Simulation summary

| Formula | Symmetry | Case | Functional | Remark | log₁₀(N_vac/N_host) for a trapped Cl fraction of 0.5 at T = 100 °C | log₁₀(N_vac/N_host) for a trapped Cl fraction of 0.5 at T = 400 °C | log₁₀(N_vac/N_host) for a trapped Cl fraction of 0.5 at T = 800 °C |
|---|---|---|---|---|---|---|---|
| CW | No. 187 | bound Cl–vacancy pair, with the vacancy on the W site, | RPBE on rescaled r2SCAN geometries | not checked against measurements; the small cell strains the interstitial, raising its energy | -84.6 | -47.1 | -29.6 |
| CoSi | No. 198 | bound Cl–vacancy pair, with the vacancy on the Si site, | PBEsol on rescaled r2SCAN geometries | not checked against measurements; the small cell strains the interstitial, raising its energy | -95.6 | -53.2 | -33.5 |